First-principles data

compound	theory	shortest Ir_ads–Ir_surf distance [angstrom]	shortest C–Ir bond length between adsorbate and surface [angstrom]	Ir–C bond distance in the adsorbate [angstrom]	r_max(C–C), adsorbate-internal bonds [angstrom]
Ir(cyclo[C(CH2)CHCHCHCH])(ads) on iridium (211)	rev-vdW-DF2	2.56	2.14	2.06	1.50